Calculated properties

According to ωB97X-D3(BJ), gaseous InMe(tBu)⁺ (singlet, cation of: (tert-butyl)(methyl)indium) has a zero-point vibrational energy (ZPVE) of 4.283 eV.
According to r²SCAN+rVV10, SiMe3(OMe) adsorbed on amorphous Al2O3 with 7.2 OH per nm² (0.90 intact molecules per nm²) (remark: one small patch, and a learned potential made the glass; the surface is metastable, as it has a lower form) has a total Bader charge summed over the adsorbate atoms, net of nuclear charge of 0.00 e and a vacuum level shift ΔE_vac due to adsorption of -0.78 eV.
At the r²SCAN on r²SCAN+rVV10 geometries level, an F atom (bonded to C, and to Ru of the surface) of intact adsorbed CF2 on clean Ru(0001) (adsorption density 0.99 nm⁻²) shows a ground-state Bader charge of F of -0.65 e, a F Bader charge (core-hole state, incl. hole charge) of -0.01 e and an increase in the adsorbate's Bader electron population with the core hole (an overestimate of the charge transfer) of 0.64.
At the scalar-relativistic r²SCAN level, an isolated Ne⁰–V⁰ atom pair (different orbitals for different spins, lowest state found) shows a total spin squared ⟨S²⟩ at an interatomic distance of 0.9 Å of 0.76, a total spin squared ⟨S²⟩ at an interatomic distance of 1 Å of 0.76, a total spin squared ⟨S²⟩ at an interatomic distance of 1.1 Å of 3.79, a total spin squared ⟨S²⟩ at an interatomic distance of 1.2 Å of 3.80, a total spin squared ⟨S²⟩ at an interatomic distance of 1.3 Å of 8.75 and a total spin squared ⟨S²⟩ at an interatomic distance of 1.4 Å of 8.75.
At the LAK on r²SCAN geometries level, an O atom (neighbours Ga at 1.90 Å (which has 3 O), Ga at 1.91 Å (5 O), Zn at 2.09 Å (5 O), In at 2.28 Å (6 O); 2.95 Å from the defect) at an O vacancy (charge +1; the missing O was bonded to 2 Ga and 1 Zn; nearest metals Ga at 1.7 Å, Zn at 2.0 Å, Ga at 2.6 Å, Zn at 3.4 Å and Ga at 3.5 Å) in amorphous multicomponent oxide with In, Ga and Zn cations in a mole ratio of 1:2:1 (remark: not checked against measurements; a learned potential made the glass; this form is never the stable one in HSE06) shows a one-third of the trace of the ¹⁷O hyperfine tensor of -40.5 MHz, a ¹⁷O hyperfine tensor eigenvalue closest to zero of -32.6 MHz, a ¹⁷O hyperfine tensor eigenvalue of second-largest magnitude of -32.8 MHz and a principal ¹⁷O hyperfine coupling constant of largest magnitude of -56.1 MHz.
At the r²SCAN ΔSCF on r²SCAN+rVV10 geometries level, a Hf atom (in C7H19HfN2O; bonded to O and 2 N, and to 2 O of the surface) of the adsorbed product of the step O-Hf(NEtMe)3* + MeOH → O-Hf(NEtMe)2(OMe)* + HNEtMe (earlier: Hf(NEtMe)4 binds at O-H and loses NEtMe as HNEtMe) on α-cristobalite SiO2(101) with 4.9 single silanols per nm² (coverage 0.61 per nm²) (remark: not checked against measurements; the product may have lower forms; less sure for a transition metal in a compound) shows a ΔEB(Hf 4f7/2) relative to Hf with 4 N nearest neighbors in gas-phase Hf(NEtMe)4 of 0.93 eV, an initial-state part of the Hf 4f7/2 shift (relative to Hf bonded to 4 N in gaseous Hf(NEtMe)4) of 1.20 eV and a final-state (screening) part of the Hf 4f7/2 shift (relative to Hf bonded to 4 N in gaseous Hf(NEtMe)4) of -0.27 eV.
At the LAK level, a vacancy on an O site in a stack of m-HfO₂(001) with TiN(111) electrodes on both sides (d = 0.9 Å from the electrode's outermost plane, interface 2, 1 Hf + 3 Ti coordination, 6.3×10¹³ cm^-2) (remark: one site in one model; not checked against measurements) shows a defect formation energy, EF set by the metal electrode, μ from the total energy of the O₂ molecule of 5.06 eV, a gettering energy of this site's O into the electrode on an inner N site, the N moving towards the interface or into it (negative if exothermic) of 5.18 eV, an O scavenging energy, site to pre-existing electrode N vacancy (negative if favorable) of 0.35 eV and a ΔE(O: this site → nearer interface), negative if favorable of -0.50 eV.
According to transition-state theory on r²SCAN+rVV10, an isolated Cu adatom on W(110) under 1.5% biaxial compressive strain (remark: not checked against measurements) has a jump rate per path along the easiest diffusion direction at 25 °C of 4.4e+06 s⁻¹, a jump rate per path along the easiest diffusion direction at 100 °C of 5.2e+07 s⁻¹, a jump rate per path along the easiest diffusion direction at 250 °C of 8.6e+08 s⁻¹ and a jump rate per path along the easiest diffusion direction at 400 °C of 4.1e+09 s⁻¹.